Simulation summary

Task: estimate the r2SCAN+rVV10 shifted to the HSE06 gap result for CuRbSe₄ (P2₁2₁2₁, no. 19).
Answer: a-axis refractive index at 589 nm 3.57, index of refraction along b at a wavelength of 589 nm 3.41 and refractive index along the c axis at 589 nm 2.74

Q: What does r2SCAN shifted to the HSE06 gap give for EuLuN₇Si₄ (P6₃mc, no. 186)?
A: The ordinary refractive index at 589 nm is 2.18 and the refractive index along the c axis at 589 nm is 2.21.

Task: estimate the r2SCAN+rVV10 shifted to the HSE06 gap result for Ce₂NaRb₃Se₆ (C2/m, no. 12).
Answer: refractive index at 589 nm normal to the ab plane 2.54, a-axis refractive index at 589 nm 3.18 and index of refraction along b at a wavelength of 589 nm 3.19

Q: What does r2SCAN+rVV10 shifted to the HSE06 gap give for C11H11BrN2O2 (P21)?
A: The refractive index at 589 nm in a direction 47° from the a axis is 1.65, the index of refraction along b at a wavelength of 589 nm is 1.94 and the refractive index n for 589 nm light polarised at 29° to the c axis is 2.40.

Task: estimate the r2SCAN shifted to the HSE06 gap result for M-NdO₄Ta.
Answer: index of refraction along b at a wavelength of 589 nm 2.04, refractive index at 589 nm in a direction 56° from the a axis 2.04 and refractive index n for 589 nm light polarised at 16° to the c axis 2.12

Q: What does r2SCAN shifted to the HSE06 gap give for CdK₂O₁₂Pu₃ (P2/c, no. 13)?
A: The refractive index at 589 nm in a direction 28° from the a axis is 2.16, the index of refraction along b at a wavelength of 589 nm is 2.28 and the refractive index n for 589 nm light polarised at 56° to the c axis is 2.34.

Task: estimate the r2SCAN+rVV10 shifted to the HSE06 gap result for AgCuTiTe3 (C2/m).
Answer: index of refraction along b at a wavelength of 589 nm 3.28, refractive index n for 589 nm light polarised at 15° to the c axis 3.73 and refractive index at 589 nm in a direction 19° from the a axis 3.95

Task: estimate the r2SCAN+U shifted to the HSE06 gap result for FeO₆RuSr₂ (C2/m, no. 12).
Answer: refractive index at 589 nm in a direction 27° from the a axis 2.69, refractive index n for 589 nm light polarised at 43° to the c axis 2.69 and n (λ = 589 nm, E at 33° to b) 2.80

Task: estimate the r2SCAN+rVV10 shifted to the HSE06 gap result for CaWO₄·2H₂O (C2/c, no. 15).
Answer: refractive index n for 589 nm light polarised at 19° to the c axis 1.71, index of refraction along b at a wavelength of 589 nm 1.72 and refractive index at 589 nm in a direction 51° from the a axis 1.73

Q: What does r2SCAN shifted to the HSE06 gap + spin-orbit coupling give for Bi₂CaCs₂Mg (P-4m2, no. 115)?
A: The ordinary refractive index at 589 nm is 3.61 and the refractive index along the c axis at 589 nm is 3.54.

Q: What does r2SCAN shifted to the HSE06 gap give for Sr3Pd2O6 (C2/c)?
A: The index of refraction along b at a wavelength of 589 nm is 2.25, the refractive index n for 589 nm light polarised at 37° to the c axis is 2.25 and the refractive index at 589 nm in a direction 37° from the a axis is 2.46.

Q: What does r2SCAN+rVV10 shifted to the HSE06 gap give for AtBr₂K (R-3m, no. 166)?
A: The ordinary refractive index at 589 nm is 1.60 and the refractive index along the c axis at 589 nm is 2.39.

Q: What does r2SCAN+U+rVV10 shifted to the HSE06 gap give for Tutton salt (NH₄)₂Be₂NiF₈·6H₂O?
A: The a-axis refractive index at 589 nm is 1.41, the index of refraction along b at a wavelength of 589 nm is 1.42 and the refractive index at 589 nm normal to the ab plane is 1.42.

Q: What does r2SCAN shifted to the HSE06 gap give for F₇Gd₂Na (R-3m, no. 166)?
A: The ordinary refractive index at 589 nm is 1.46 and the refractive index along the c axis at 589 nm is 1.49.

Task: estimate the r2SCAN+rVV10 shifted to the HSE06 gap result for C12H15Cl2NO2S (Cc).
Answer: index of refraction along b at a wavelength of 589 nm 1.72, refractive index n for 589 nm light polarised almost normal to the a–b plane 1.73 and refractive index at 589 nm in a direction 6° from the a axis 1.75

Task: estimate the r2SCAN+U+rVV10 shifted to the HSE06 gap result for CaCl₆MnTl (P-3, no. 147).
Answer: ordinary refractive index at 589 nm 1.58 and refractive index along the c axis at 589 nm 1.32

Q: What does r2SCAN+U+rVV10 shifted to the HSE06 gap give for Br₁₃Mo₆Na (P-1, no. 2)?
A: The refractive index n for 589 nm light polarised at 34° to the c axis is 2.65, the n (λ = 589 nm, E at 19° to b) is 2.66 and the refractive index at 589 nm in a direction 53° from the a axis is 2.71.

Task: estimate the r2SCAN+rVV10 shifted to the HSE06 gap result for AgScSrTe₃ (Pnma, no. 62).
Answer: a-axis refractive index at 589 nm 3.49, index of refraction along b at a wavelength of 589 nm 3.51 and refractive index along the c axis at 589 nm 3.74

Task: estimate the r2SCAN+rVV10 shifted to the HSE06 gap result for Br₅InRb₄ (I4, no. 79).
Answer: ordinary refractive index at 589 nm 1.80 and refractive index along the c axis at 589 nm 1.84

Task: estimate the r2SCAN shifted to the HSE06 gap result for O₄SbY (C2/c, no. 15).
Answer: index of refraction along b at a wavelength of 589 nm 1.97, refractive index n for 589 nm light polarised at 61° to the c axis 1.97 and refractive index at 589 nm in a direction 22° from the a axis 2.02

Q: What does r2SCAN+rVV10 shifted to the HSE06 gap give for Rb₂Se₂SiTe (C2/m, no. 12)?
A: The index of refraction along b at a wavelength of 589 nm is 2.06, the refractive index nearly perpendicular to (100) at a wavelength of 589 nm is 2.20 and the refractive index n for 589 nm light polarised at 6° to the c axis is 2.33.

Task: estimate the r2SCAN shifted to the HSE06 gap + spin-orbit coupling result for Cu₂I₄RbTl (I222, no. 23).
Answer: a-axis refractive index at 589 nm 2.27, index of refraction along b at a wavelength of 589 nm 2.21 and refractive index along the c axis at 589 nm 2.21

Task: estimate the r2SCAN shifted to the HSE06 gap result for Ca₂LiNSe (P4/mmm, no. 123).
Answer: ordinary refractive index at 589 nm 2.57 and refractive index along the c axis at 589 nm 2.33

Q: What does r2SCAN+rVV10 shifted to the HSE06 gap give for Cs4OCl2 (C2/m)?
A: The refractive index at 589 nm in a direction 46° from the a axis is 1.75, the index of refraction along b at a wavelength of 589 nm is 1.76 and the refractive index n for 589 nm light polarised at 22° to the c axis is 1.76.

Q: What does r2SCAN shifted to the HSE06 gap give for MgInGaF6 (P312)?
A: The ordinary refractive index at 589 nm is 1.61 and the refractive index along the c axis at 589 nm is 1.59.

Q: What does r2SCAN+rVV10 shifted to the HSE06 gap give for As₂Sr₂Zn (Cmc2₁, no. 36)?
A: The a-axis refractive index at 589 nm is 3.62, the index of refraction along b at a wavelength of 589 nm is 3.46 and the refractive index along the c axis at 589 nm is 3.47.

Q: What does r2SCAN+rVV10 shifted to the HSE06 gap give for GeI₄O₁₂ (P-1, no. 2)?
A: The refractive index at 589 nm in a direction 31° from the a axis is 2.02, the refractive index n for 589 nm light polarised at 37° to the c axis is 2.17 and the n (λ = 589 nm, E at 17° to b) is 2.22.

Q: What does r2SCAN+rVV10 shifted to the HSE06 gap give for C4H7NO6P2S2 (P-1)?
A: The refractive index at 589 nm in a direction 20° from the a axis is 1.66, the refractive index n for 589 nm light polarised at 47° to the c axis is 1.84 and the n (λ = 589 nm, E at 23° to b) is 1.99.

Q: What does r2SCAN+rVV10 shifted to the HSE06 gap give for Er₂NdS₆Tl₃ (C2/m, no. 12)?
A: The a-axis refractive index at 589 nm is 2.75, the index of refraction along b at a wavelength of 589 nm is 2.75 and the refractive index at 589 nm normal to the ab plane is 2.84.

Task: estimate the r2SCAN+rVV10 shifted to the HSE06 gap result for MoSe₄W (P-6m2, no. 187).
Answer: ordinary refractive index at 589 nm 4.67 and refractive index along the c axis at 589 nm 3.33

Task: estimate the r2SCAN+rVV10 shifted to the HSE06 gap result for BrH₃K₄ (P-3m1, no. 164).
Answer: ordinary refractive index at 589 nm 1.65 and refractive index along the c axis at 589 nm 1.64

Q: What does r2SCAN+rVV10 shifted to the HSE06 gap give for Fr₂H₂Pt (I4/mmm, no. 139)?
A: The ordinary refractive index at 589 nm is 3.19 and the refractive index along the c axis at 589 nm is 2.32.